Simulation summary

Compound  Space group  Case  Functional  Remark  Result
reaction Al(CH3CH(CH2)CH3)(acac)* → Al(acac)* + CH3CH(CH2)CH3* on Al/Cu-terminated η2-CuAl(001) (axes b < c < a)  -  acac: acetylacetonate  r2SCAN+rVV10//rev-vdW-DF2  this method puts whole depositions too far uphill  surface reaction energy ΔE, each adsorbate in its own cell 0.72 eV
α-quartz GeO2  #152  diffusion of interstitial Mo, path: the lowest for long-range travel along one line, charge +2  r²SCAN  a rival form or path lies close; the supercell may bias an open shell's anisotropy; not checked against measurements  dE_m/dε for in-plane biaxial strain, (001) plane (ε > 0 in tension) 30 meV/%; minimum strain derivative of the migration barrier over orientations, uniaxial stress along [100] (tensile strain positive) 8 meV/%; upper limit over orientations of the slope of hopping barrier versus tensile strain, uniaxial loading along [100] 11 meV/%
2H-WS2  P63/mmc  interstitial H, net spin 0 μB at charge +1 and 1 μB at charge 0, in a metastable form at charge +1  HISS  such values missed their lab check  vertical photoionization energy for electron emission from charge state 0 1.42 eV; vertical luminescence energy for valence-band hole capture, initial defect charge 0 0.23 eV
cubic Y2O3  Ia-3  Si on Y's site next to a vacancy of O, charge +3, C1 symmetry, local vibrational mode: the 3rd highest of 4, mainly a stretch of O-Si  PBEsol at r2SCAN's lattice  its lab check passed, but had no case like this  vibrational frequency in the harmonic approximation 732 1/cm
thermal ALD of Ni on Ni(111) from Ni(acac)2, then NH3  -  doses: 10 Pa for 2 s then 100 Pa for 10 s, with 5 s purges, acac: acetylacetonate  a mean-field microkinetic model on r2SCAN+rVV10//rev-vdW-DF2 (worse than guessing on published processes)  this model missed its lab check; the model has no sink for the precursor's carbon, so any that stays limits growth; saturation is unsure, as dense layers rebuild the surface  lower limit of the ALD temperature window (scanned from 50 to 400 °C) 375 °C
V_O with NH added near the interface of o-Hf0.5Zr0.5O2(100) on a-Al2O3  -  0.7 Å into the amorphous Al2O3 from interface 1  HSE06  one site in one model; a lower structure may be missing; not checked against measurements  passivation reaction energy (negative if exothermic) exchanging atoms with N2 molecules and H2 molecules (Fermi level at mid-gap of orthorhombic Hf0.5Zr0.5O2) 0.83 eV; passivation reaction energy (negative if exothermic) from NH3, releasing H2 (Fermi level at mid-gap of orthorhombic Hf0.5Zr0.5O2) 1.94 eV
As2Se3  C2/m  Cd on As's site, on the 4i site with 6 Se neighbours at a mean 2.68 Å  DD-RSH-CAM  -  shortest Cd–Se bond length, q = -1 2.75 Å; magnitude of the Cd displacement from its lattice site for defect charge -1 0.09 Å
wurtzite GaN  P63mc  Be on Ga's site next to P on N's site, charge 0, spin 1/2, about Cs symmetry, nucleus: N with 1 Be at 1.74 Å and 3 Ga at 1.94 to 1.97 Å, 3.02 Å from the atom with the most spin  HSE06  -  ¹⁴N principal hyperfine coupling constant (smallest in magnitude) 5.71 MHz; ¹⁴N A-tensor eigenvalue of intermediate magnitude 5.88 MHz; largest-magnitude principal component of the nitrogen-14 hyperfine interaction 17.6 MHz; core-polarization contribution to the ¹⁴N isotropic hyperfine coupling constant -3.84 MHz
theta-Al2O3  -  diffusion of interstitial S, path: the lowest for long-range travel along one line, charge -2  r²SCAN  not checked against measurements  diffusion barrier 1.75 eV; migration volume (positive if pressure raises the barrier) 1.8 Å^3; dE_m/dε for in-plane biaxial strain, (001) plane (ε > 0 in tension) -204 meV/%; slope of the hopping barrier versus tensile strain for uniaxial loading along [100] -181 meV/%
a regular O atom (as a self-trapping site) near the interface of amorphous HfO2 on amorphous InGaZn4O7  -  3.7 Å into the amorphous HfO2 from interface 1, at a site bonded to 2 Hf  HSE06  one site in one model; a metastable level; this method missed its lab check  +2/+1 trap level above the valence band edge of amorphous InGaZn4O7 1.17 eV; (+2/+1) charge transition level below the CBM of amorphous InGaZn4O7 1.30 eV; +2/+1 trap level above the valence band edge of amorphous HfO2 0.98 eV; (+2/+1) charge transition level below the CBM of amorphous HfO2 4.57 eV; +1/0 trap level above the valence band edge of amorphous InGaZn4O7 1.10 eV; (+1/0) charge transition level below the CBM of amorphous InGaZn4O7 1.37 eV
Zn3MgSe4  #215  As substituting for Se (AsSe), an ordered alloy  DD-RSH-CAM  a charge may not be stable; this method missed its lab check  ε(+3/+2) − E_v 0.20 eV; E_c − ε(+3/+2) 3.17 eV; ε(+2/+1) − E_v 0.38 eV; E_c − ε(+2/+1) 2.99 eV
MgZnO2  Pmc21  Ni on Mg's site, an ordered alloy  r2SCAN with HSE06 band edges  a further charge may be stable; this method missed its lab check  highest thermodynamically stable charge state 1 e; lowest stable net charge 0.00 e
SiH2Cl2 adsorption on Si(100)-2×1 with a single Br on each atom of every dimer  -  coverage 0.85 per nm², intact  HSE06-D3//r2SCAN+rVV10  not checked against measurements  adsorption energy, defined as E(adsorbate/surface) − E(surface) − E(free adsorbate) -0.35 eV
ZrN  #225  vacancy-mediated Bi diffusion, on N's site, paired with a vacancy of N, rich limits set by the pure elements or spontaneous vacancies, ignoring other compounds  PBEsol on r2SCAN geometries  the same calculation in r2SCAN missed its lab check; diffusion in real samples may be far faster  activation energy of diffusion with equilibrium vacancies, Zr-rich 2.91 eV; activation energy of diffusion with equilibrium vacancies, N-rich 5.89 eV
P on Si's site with added H near the interface of SiO2 on Si(001)  -  7.8 Å into the Si from interface 1  HSE06  one site in one model; this method missed its lab check  Fermi contact term of the P-31 hyperfine interaction on the highest-spin-density atom, charge state +1 398.6 MHz
decomposition of surface-bound CH3OH to surface-bound CH2OH and H on Ru(0001) with 5.9 coadsorbed O atoms per nm²  -  1.02 nm² cell  RPBE//rev-vdW-DF2  the barrier may be too high, as the path starts above the reactants' lowest state  transition-state energy relative to the adsorbed reactant 1.22 eV; reverse reaction barrier with respect to separately adsorbed products 0.50 eV; transition-state energy relative to that on the clean surface, both referenced to the gas phase 0.15 eV